Simulation summary

Q: What does DFT-r2SCAN give for an isolated sheet of SrHI?
A: The ionization potential is 6.80 eV.

Task: estimate the BLYP result for Hg substituting for Al in Ca4Zn2Al in R-3m (1 in 4) (remark: doubtful: it includes the strain energy of another functional's geometry).
Answer: substitution energy -0.43 eV

Task: estimate the DFT-r2SCAN result for a bromine substitutional on sulfur (Br_S) (next to 3 Cd) in monoclinic Cd3PbS4 in Pm, #6 (1 out of 16).
Answer: lattice constant a 7.004 Å, lattice constant b 4.234 Å, lattice constant c 7.460 Å, mean distance from the doped site to its 3 nearest neighbours 2.805 Å and change in volume per atom 1.310 %

Task: estimate the DFT (LDA) result for a thin (100)-oriented layer of Cu7Ag (roughly 7 Å in thickness, outermost Ag sites occupied by Rh).
Answer: work function 4.96 eV